Simulation summary

With ωB97X-V, we obtain for the MoO₂Br₂ + Si(CH₃)(OSiH₃)₃ → MoO₂(CH₃)Br + SiBr(OSiH₃)₃ transition state (gas phase) (singlet path; second reactant: a molecular model of a methyl; surface modeled: a low-k organosilicate) (remark: another of the model's groups binds in the highest saddle, which may lie too low) an interatomic distance R(Mo-Br) of the cleaving bond of 2.86 angstrom, a MBO of the breaking Mo–Br bond of 0.45, an interatomic distance R(Si-C) of the cleaving bond of 2.10 angstrom, a MBO of the breaking Si–C bond of 0.67, a length of the forming Mo–C bond of 2.35 angstrom and a BO_Mayer(Mo–C) of the forming bond of 0.57.
With rev-vdW-DF2//r2SCAN+rVV10, we obtain for the reaction Zr(CH3)2* + F* + Al(CH3)3(g) → Zr(CH3)3* + AlF(CH3)2(g) at a top Zr atom (originally bonded to 6 F) on amorphous ZrF4 (1.39 nm² cell) (remark: not checked against measurements; one site of one small amorphous model) a reaction energy for uptake of the ligand of 0.82 eV.
Calculations on a surface In atom (bonded to 3 O, and to O of the adsorbate; 4.2 Å below the adsorbate-free surface's top heavy atom) beside adsorbed atomic O on bare a-InGaZnO₄ (θ = 0.86 nm⁻²) with PBEsol ΔSCF on r2SCAN+rVV10 geometries (remark: its lab check passed, but had no case like this; one small patch, and a learned potential made the glass; a bond of the surface opens) yield an In 3d5/2 CLS relative to the substrate component of 0.13 eV.
With RPBE//rev-vdW-DF2, we obtain for the reaction Ir(EtCp)(cod)* + O* → Ir(cyclo[C(CHCH3)CHCHCHCH])(cod)* + OH* on Ir(111) precovered with 5.0 O per nm² (1.61 nm² cell, cod: 1,5-cyclooctadiene) an activation barrier with respect to the separately adsorbed reactants of 1.34 eV.
With ωB97M-V//ωB97X-D3(BJ), we obtain for the gas-phase dissociative electron attachment e⁻ + ZnH(iPr) → ZnH⁻ + iPr (remark: not checked against measurements) a thermochemical threshold at 0 K of 1.81 eV.
With PBEsol on HSE06 geometries, we obtain for Al_Si-Crᵢ in Si (charge 0, spin 5/2, about C3v symmetry, nucleus: Si with 4 Si at 2.35 to 2.36 Å, 4.56 Å from the atom with the most spin, mean of 3 alike) (remark: the isotropic part lacks core polarization) a ²⁹Si isotropic hyperfine coupling constant of -4.04 MHz and a b(²⁹Si) (A∥ = a + 2b) of -0.15 MHz.
With harmonic transition-state theory on optB88-vdW//rev-vdW-DF2, we obtain for the reaction cyclo[C(CH2CH3)(SiI)CHCHCHCH]* → (EtCp)* + SiI* on Si-terminated CoSi2(111) (remark: the same calculation in rev-vdW-DF2 missed its lab check on barriers) a log10 k_f(200 °C) in s⁻¹ of 5.3, a log10 k_f(300 °C) in s⁻¹ of 6.9, a log10 k_f(400 °C) in s⁻¹ of 8.1 and a base-10 logarithm of the per-site reverse rate constant in s⁻¹ at 300 °C and unit coverages of 6.2.
Calculations on C2 on CN-precovered Ru(0001) (3.9 CN/nm²) (surface cell area 1.02 nm²) with RPBE//rev-vdW-DF2 (remark: the same calculation in rev-vdW-DF2 missed its lab check on clean surfaces) yield a formation energy w.r.t. CH₄(g) + H₂(g) of 4.38 eV and a change in adsorption energy relative to the clean surface (positive = weaker binding) of 0.78 eV.
With rev-vdW-DF2, we obtain for the reaction Ir(EtCp)(chd)(g) → Ir(s) + 35/4 C(s) + 17/4 CH4(g) (chd: 1,3-cyclohexadiene) (remark: this method missed its lab check, putting depositions too far uphill) a ΔE_el for the reaction of -5.58 eV, a ΔG_rxn (200 °C, each gas at 1 bar) of -7.75 eV, a ΔG_rxn (300 °C, each gas at 1 bar) of -8.15 eV and a ΔG_rxn (400 °C, each gas at 1 bar) of -8.54 eV.
Calculations on gaseous Mn(O2CH)2⁺ (quintet, cation of: bis(formato)manganese) with ωB97X-D3(BJ) yield a distance between the central Mn atom and a coordinating O atom of 1.919 angstrom, a min ∠O-Mn-O of 68 ° and a widest angle at manganese between two Mn–O bonds of 180 °.
With transition-state theory on HSE06-D3(BJ)//r2SCAN+rVV10, we obtain for the reaction O-H* + MoCl5 → O-MoCl4* + HCl at a full inhibitor layer of hexafluoroacetylacetone (enol) (bound by Hhfac + OH* → C5HO2F6* + H2O; 2.7 per nm²) on amorphous Al₂O₃ with 7.2 OH/nm² (1.11 nm² supercell, gas pressure 10 Pa) (remark: not checked against measurements; one patch of a glass that a learned potential made; the slab has a lower form; with estimated vibrations) an Arrhenius activation energy E_a with the adsorbed state as initial state, T = 400 °C of 2.39 eV, a decadic logarithm of the rate coefficient in s⁻¹ for reaction out of the adsorbed state at 400 °C of -7.6, a log10(k_−1/s⁻¹) for the reverse step at 400 °C of 9.3 and a log10 of the reaction probability at 400 °C of -21.8.
With rev-vdW-DF2, we obtain for the decomposition step of surface-bound cyclic C(CHCH₃)CHCHCHCH to cyclic C(CHCH₂)CHCHCHCH plus adsorbed H on Rh(111) (remark: not checked against measurements) a ΔE_r (each adsorbed species calculated separately) of -0.15 eV.
Calculations on a Zn atom (bonded to 4 O; to 5 O without the defect; 3.18 Å from the defect) at an O vacancy holding two H (charge 0; as two H on metals; the missing O was bonded to 2 Ga and 1 Zn; nearest metals Zn at 1.9 Å, Ga at 1.9 Å, Ga at 2.1 Å, Ga at 3.0 Å and Ga at 3.1 Å) in amorphous In-Ga-Zn oxide (In:Ga:Zn = 1:1:4) with LAK on r2SCAN geometries (remark: such values missed their lab check; a learned potential made the glass; includes a lasting rearrangement of the glass) yield a ⁶⁷Zn NQCC (C_Q) of -11.6 MHz.
Calculations on the reaction O-[C5H13O2Si]* + MoO2Cl2 → O-MoO2Cl* + [C5H13O2Si]Cl at a full inhibitor layer of trimethoxy(propyl)silane (bound by Si(nPr)(OMe)3 + H* → SiC5H13O2* + CH4O; 0.7 per nm²) on model SiOCH: methylated a-SiO₂, 2.8 Si-CH₃ nm⁻², 1.4 OH nm⁻² (1.45 nm² supercell) with optB88-vdW//r2SCAN+rVV10 (remark: not checked against measurements; one patch of a glass that a learned potential made; the slab may have a lower form) yield a transition-state energy relative to the separated reactants of 0.75 eV, an activation energy from the adsorbed state of 1.31 eV, a ΔE, separated reactants → adsorbed products of -0.18 eV and a reaction energy to the fully separated products, referenced to the separated reactants of 0.77 eV.
Calculations on the aqueous cleavage of the Si-Ge bond of SiH(GeH3)(OH)-GeH3 (a cluster model of SiGe) by water (3 further explicit waters, in pure water, direct path with no adduct) with LC-ωPBE-D3(BJ)/SMD//B3LYP-D4 (remark: this method missed its lab check; in ωB97M-V/SMD it lies below a neighboring minimum, so is no barrier from that side) yield a relative free energy of the second transition structure (H transfer) at 25 °C, with the sum of the isolated reactants set to zero of 71.9 kJ/mol.
With RPBE//rev-vdW-DF2, we obtain for CH₂OH* → CHOH* + H* on Al/Co-terminated CoAl(110) a barrier height from the adsorbed reactant to the transition state of 0.21 eV.